1. CsTa2WTeSe3S2 (space group P1), (010) surface: r²SCAN molecular H2 adsorption energy (DFT, r2SCAN) -0.07 eV
2. Sc5Ge4 (space group Pnma): r²SCAN D_calc 4.80 g cm⁻³, energy relative to competing phases -6 meV/atom, cohesive energy Ec 4.89 eV atom⁻¹, N(EF) 0.45 per eV per atom
3. MgAl3SnN5 (space group I-4), (100) surface: r²SCAN surface energy σ 2.56 J/m2
4. ordered NaTa0.5Nb0.5Te2 (space group P-6m2): r2SCAN+rVV10 (remark: with spin-orbit coupling) energy relative to competing phases 32 meV/atom
5. Ca3MnN3 (space group R-3): r²SCAN elastic shear modulus 55 GPa, tensile modulus 137 GPa
6. Sc2PdGe6 (space group Cmce): BEEF-vdW mean atomic volume 19.1 Å^3/atom
7. PbNbO3F (space group P21/c): r2SCAN+rVV10 net spin moment 0.00 μB/atom
8. LiRh4InGa4 (space group P4/m): a learned potential, on a structure that the potential relaxed and DFT didn't volume after relaxation with a machine-learning interatomic potential instead of DFT 14.47 Å^3/atom, ΔEf with both energy and relaxation from an ML potential instead of DFT -0.658 eV atom⁻¹, ΔE_MLIP vs. competing phases (MLIP-relaxed, not DFT-relaxed) 32 meV/atom
9. zinc tungstate (space group P-43m): HSE06 net spin moment 0.00 μB/atom
10. CaPbV2O8 (space group Cc): r2SCAN+U calculated electronic band gap 1.67 eV
11. Ca2CuAlAs2Se (space group P2/m): r²SCAN elastic shear modulus 40 GPa, tensile modulus 99 GPa
12. NiCo3Sn6Te6 (space group R-3): r²SCAN mean atomic volume 24.1 Å^3/atom
13. NdNiGe (space group Pnma): PBEsol elastic shear modulus 44 GPa, tensile modulus 114 GPa
14. Nb4CN4 (space group I4/m), (001) surface, slab: large: RPBE RPBE ΔE_ads(*H) -0.21 eV, RPBE Ead(OH) -0.73 eV, DFT-RPBE adsorption energy of atomic hydrogen minus that of OH 0.52 eV
15. HoIr (space group Pm-3m), neutral holmium vacancy: r²SCAN (remark: 4f moments left out) vacancy-induced change in total magnetic moment 0.00 Bohr magnetons
16. CaLaNiTaO6 (space group Pc): r2SCAN+U K0 165 GPa
17. K2In(HF2)S2 (space group C2221): r2SCAN+rVV10 D_calc 3.22 g cm⁻³, energy relative to competing phases 9 meV/atom, cohesive energy Ec 3.65 eV atom⁻¹
18. Pb3Zr2TiO12 (space group P2/c): r2SCAN+rVV10 D_calc 7.69 g cm⁻³, energy relative to competing phases 29 meV/atom, cohesive energy Ec 5.67 eV atom⁻¹
19. Zn4CrN4S (space group I-4): HSE06 calculated direct gap Eg^dir 2.35 eV
20. sphalerite (zinc sulphide): r²SCAN D_calc 4.13 g cm⁻³, energy relative to competing phases -599 meV/atom, cohesive energy Ec 3.19 eV atom⁻¹ [lab value: density = 4.08 g/cm³ (cubic), cohesive energy = 3.17 eV per atom (β, 298 K)]
21. (110)-oriented ordered Hf1.5Ti0.5ON2 surface (space group Ibca): r²SCAN surface energy σ 1.60 J/m2
22. Y2AlN3 (space group C2/c), neutral nitrogen vacancy, N-rich limit: r²SCAN defect formation enthalpy ΔHf 4.05 eV
23. Sc6Ti21C26 (space group Fm-3m), hydrogen interstitial: r²SCAN binding energy of a single interstitial H atom 1.60 eV, volume occupied by a single inserted H atom -0.5 Å^3, change in total magnetization of the cell upon insertion of one H atom -0.97 Bohr magnetons
24. Li10BaLa4Al4SiO20 (space group Cm), site: La1: r2SCAN+U ΔSCF ΔE_Stokes(Ce³⁺) 0.27 eV
25. α-vanadium(IV) oxide sulfate (space group P4/n): r2SCAN+U calculated direct gap Eg^dir 2.04 eV
26. Sr2La6Mg4Ge4O23 (space group P1): r2SCAN+U mean atomic volume 12.1 Å^3/atom
27. Sc2O3 (space group Pbcn): r²SCAN net spin moment 0.00 μB/atom
28. Cs2Cu2ThS4 (space group Pbam): HSE06 mean atomic volume 30.5 Å^3/atom
29. SrHf2N3 (space group P-3m1), face: (0 1 2): r²SCAN (012) surface energy (lowest-energy termination) 1.18 J/m2, work function of the most stable (012) termination 1.84 eV
30. (102)-oriented Zn4PoSe3 surface (space group I-42m): r²SCAN surface energy σ 0.33 J/m2
31. kappa-gallium(III) oxide (space group Pna21): r²SCAN D_calc 6.13 g cm⁻³, energy relative to competing phases 16 meV/atom, cohesive energy Ec 4.91 eV atom⁻¹ [lab value: Ga2O3 (C2/m): cohesive energy = 4.94 eV per atom (heats of formation); Ga2O3 (α, R-3c): density = 6.4 g/cm³]
32. Hg3Al2Sn6I16Cl8 (space group P-1): HSE06+D3 net spin moment 0.00 μB/atom